Crystal  Space group  Functional  Result
HfTi$_{2}$Ga$_{2}$  #127  DFT-r2SCAN  nearest-neighbour spacing d(Ga–Ga) 2.51 Å; first-neighbor distance r(Ti–Ga) 2.63 Å; first-neighbor distance r(Hf–Ga) 2.88 Å
Ca₂LaRuO₆  P1̄  DFT-r2SCAN  first-neighbor distance r(Ru–O) 1.95 Å; first-neighbor distance r(Ca–O) 2.25 Å; first-neighbor distance r(La–O) 2.41 Å
K$_{2}$EuCuCl$_{6}$  #139  r²SCAN+rVV10  first-neighbor distance r(Cu–Cl) 2.36 Å; first-neighbor distance r(Eu–Cl) 2.69 Å; first-neighbor distance r(K–Cl) 3.58 Å
Zr$_{2}$Pd$_{3}$  #139  DFT-r2SCAN  first-neighbor distance r(Zr–Pd) 2.77 Å; nearest-neighbour spacing d(Pd–Pd) 2.90 Å
TaFeCoNi  #47  DFT-r2SCAN  first-neighbor distance r(Fe–Ni) 2.57 Å; first-neighbor distance r(Ta–Co) 2.57 Å
Na$_{7}$PaO$_{6}$  #146  DFT-r2SCAN  first-neighbor distance r(Pa–O) 2.19 Å; first-neighbor distance r(Na–O) 2.24 Å
Sr$_{2}$Zn$_{3}$Al$_{5}$  #72  DFT-r2SCAN  first-neighbor distance r(Zn–Al) 2.58 Å; first-neighbor distance r(Sr–Zn) 3.28 Å
ScNbPt$_{2}$Sn$_{2}$  #31  DFT-r2SCAN  first-neighbor distance r(Nb–Pt) 2.60 Å; first-neighbor distance r(Pt–Sn) 2.69 Å; first-neighbor distance r(Sc–Pt) 2.75 Å